DFT results

Crystal	Symmetry	System	Functional	Remark	Result
A15 Cr3Si	-	Pd replacing Cr (PdCr), on 1 of 24 sublattice sites	DFT (LDA)	-	density of states within about 0.4 eV of the Fermi level 0.788 states/eV per atom
Sr2Au3Zn4Sn	No. 115	Ba replacing Sr (BaSr), doped with 25% barium	DFT-PBEsol	-	density of states within about 0.4 eV of the Fermi level 0.457 states/eV per atom
PdNi3GeSi3	No. 146	Ag replacing Pd (AgPd), on 1 of 4 sublattice sites	DFT-r2SCAN	-	density of states within about 0.4 eV of the Fermi level 0.390 states/eV per atom
Hf3MnIr2	No. 123	neutral B interstitial defect (B_{i}), calculated in a cell of 24 atoms	HSE03	-	density of states within about 0.4 eV of the Fermi level 0.381 states/eV per atom
MnIr2Co	No. 123	neutral N interstitial defect (N_{i}), calculated in a cell of 32 atoms	DFT-r2SCAN	-	density of states within about 0.4 eV of the Fermi level 0.944 states/eV per atom; spin polarisation near the Fermi level 12.15 %; net spin moment of the cell 42.35 μB; largest spin moment on one atom 3.414 μB
PtPd14Bi	No. 38	neutral Pd vacancy (VPd) (site 6 of 7), calculated in a cell of 32 atoms	DFT-HSE06	-	density of states within about 0.4 eV of the Fermi level 1.089 states/eV per atom
ordered Zr0.5Ti0.5TaSi4	No. 25	Nb replacing Ta (NbTa) (site 2 of 2), on 1 of 8 sublattice sites	r2SCAN+SOC	-	density of states within about 0.4 eV of the Fermi level 0.374 states/eV per atom
Hf3Rh2CuGaAl2	No. 8	Sn replacing Al (SnAl), on 1 of 6 sublattice sites	DFT-PBEsol	doubtful: the average over energy may be far from the value at the Fermi level itself, and can even change the other way	density of states within about 0.4 eV of the Fermi level 0.360 states/eV per atom
RuBr3	No. 193	-	rev-vdW-DF2	-	density of states within about 0.4 eV of the Fermi level 0.722 states/eV per atom
La4Ga3Sn	Pmm2	Cd substituting for Ga (site 1 of 3), 1 in 12	optPBE-vdW	-	density of states within about 0.4 eV of the Fermi level 1.046 states/eV per atom
Ti2V2GeSi	P4mm	Mo substituting for V, 1 in 8	MS1	-	density of states within about 0.4 eV of the Fermi level 0.540 states/eV per atom
Sc5Co2Au	No. 69	-	DFT-PBEsol	-	density of states within about 0.4 eV of the Fermi level 1.029 states/eV per atom
LaIrPdAs2	P4/nmm	-	optB88-vdW	-	density of states within about 0.4 eV of the Fermi level 0.436 states/eV per atom
Ti5Si3	P63/mcm	Bi substituting for Ti (8-fold site), 1 in 30	DFT-HSE06	-	density of states within about 0.4 eV of the Fermi level 0.458 states/eV per atom
Ta4Ir5	No. 139	-	optPBE-vdW	-	density of states within about 0.4 eV of the Fermi level 0.650 states/eV per atom
Pd12In3Sn	No. 123	Zn replacing In (ZnIn) (site 1 of 2), on 1 of 6 sublattice sites	DFT-r2SCAN	-	density of states within about 0.4 eV of the Fermi level 0.690 states/eV per atom
BaCu4Se3	Cmcm	Cl substituting for Se (6-fold site), 1 in 12	DFT-PBEsol	-	density of states within about 0.4 eV of the Fermi level 0.159 states/eV per atom
Ti10CuSb5	No. 5	neutral Cu on the Ti site (CuTi) (6-fold site), calculated in a cell of 32 atoms	r2SCAN+SOC	-	density of states within about 0.4 eV of the Fermi level 0.857 states/eV per atom
VSnS4	No. 13	-	rVV10	-	density of states within about 0.4 eV of the Fermi level 0.420 states/eV per atom; spin polarisation near the Fermi level 64.78 %; largest spin moment on one atom 0.922 μB
Ba5Mg4Au4	No. 2	Pb replacing Mg (PbMg), on 1 of 8 sublattice sites	rMS-RPBEl	-	density of states within about 0.4 eV of the Fermi level 0.665 states/eV per atom
In3S4	No. 141	Ni replacing In (NiIn) (6-fold site), on 1 of 12 sublattice sites	DFT-HSE06	-	density of states within about 0.4 eV of the Fermi level 0.086 states/eV per atom; spin polarisation near the Fermi level -8.11 %
Zr6MnAu	No. 65	-	DFT-PBEsol	-	density of states within about 0.4 eV of the Fermi level 1.029 states/eV per atom
TaCrGaC	No. 164	-	SOGGA	-	density of states within about 0.4 eV of the Fermi level 0.675 states/eV per atom
RhPdO2 delafossite	-	-	WC	-	density of states within about 0.4 eV of the Fermi level 0.300 states/eV per atom